| Formula | Symmetry | System | Theory | Remark | Result |
|---|---|---|---|---|---|
| wurtzite AlN | P63mc | N on Al's site, charge +3, spin 1/2, about Cs symmetry, nucleus: Al with 4 N at 1.86 to 1.89 Å, 1.88 Å from the atom with the most spin, mean of 2 alike | PBEsol on HSE06 geometries | - | ²⁷Al C_Q -3.91 MHz; site spin magnetisation (Voronoi-cell integration) 0.002 electrons |
| alpha-Al2O3 | R-3c | C_Al–V_Al center, charge +2, spin 2, about C1 symmetry, nucleus: Al with 6 O at 1.82 to 2.05 Å, 1.89 Å from the atom with the most spin | HSE06 hybrid DFT | the ground state is unsure | ²⁷Al C_Q -4.55 MHz; EFG asymmetry parameter η 0.15; site spin magnetisation (Voronoi-cell integration) -0.008 electrons; atomic s spin population ρ_s (PAW sphere) -0.003 electrons; site-projected net spin of p character (PAW sphere) -0.005 electrons; d-projected spin magnetization within the atom's PAW sphere -0.001 electrons |
| monoclinic HfO2 | - | Al_Hf–N_O center, charge -1, spin 1/2, on the O site with 3 Hf at a mean 2.08 Å, about C1 symmetry, nucleus: Al with 5 O at 1.85 to 2.12 Å and 1 N at 1.99 Å, part of the defect, 1.99 Å from the atom with the most spin | DD-PBE0 on HSE06 geometries | this charge is never the stable one | ²⁷Al C_Q 4.61 MHz; site spin magnetisation (Voronoi-cell integration) -0.004 electrons |
| diamond cubic Si | - | Al_Si–V_Si center, charge -2, spin 1/2, about C2h symmetry, nucleus: Al with 6 Si at 2.70 to 2.74 Å, part of the defect, 2.73 Å from the atom with the most spin | r²SCAN on HSE06 geometries | - | ²⁷Al C_Q 2.09 MHz; site spin magnetisation (Voronoi-cell integration) 0.008 electrons |
| bixbyite In2O3 | - | Al_In, charge +1, spin 1/2, on the In site with 6 O at a mean 2.19 Å, about C2 symmetry, nucleus: Al with 6 O at 1.93 to 2.00 Å, part of the defect, 1.93 Å from the atom with the most spin | HSE06 hybrid DFT | the sign means little, as η is near 1 | ²⁷Al C_Q 2.35 MHz; EFG asymmetry parameter η 0.91 |
| A-La2O3 | - | Al_La, charge -1, spin 1/2, about Cs symmetry, nucleus: Al with 4 O at 1.79 to 1.81 Å, part of the defect, 3.92 Å from the atom with the most spin | r²SCAN on HSE06 geometries | the cell is far too small for this state | ²⁷Al C_Q 8.38 MHz; site spin magnetisation (Voronoi-cell integration) 0.004 electrons |
| ordered Hf0.5Zr0.5O2 | Pc | Al_Hf, polar orthorhombic phase, Hf and Zr in alternate (001) planes, charge +1, spin 1, about C1 symmetry, nucleus: Al with 5 O at 1.84 to 1.94 Å, part of the defect, 1.94 Å from the atom with the most spin | r²SCAN on HSE06 geometries | a lower, rearranged state exists | ²⁷Al C_Q 4.53 MHz; site spin magnetisation (Voronoi-cell integration) -0.011 electrons |
| 4H-SiC | P63mc | Al_Si–C_i center, 4H polytype, charge 0, spin 1/2, on the quasi-cubic site of Si, about Cs symmetry, nucleus: Al with 5 C at 1.94 to 2.17 Å, part of the defect, 2.17 Å from the atom with the most spin | r²SCAN on HSE06 geometries | - | ²⁷Al C_Q 17.8 MHz; site spin magnetisation (Voronoi-cell integration) -0.001 electrons |